r²SCAN+rVV10 run on MeNH2 adsorbed on bare Ir(111), molecularly adsorbed at 0.98 per nm² finished: d_min(N_ads-Ir_surf) = 2.15 angstrom, largest Δd(C-N) on adsorption = 0.015 angstrom, largest Δd(C-H) on adsorption = -0.008 angstrom, largest Δd(N-H) on adsorption = 0.006 angstrom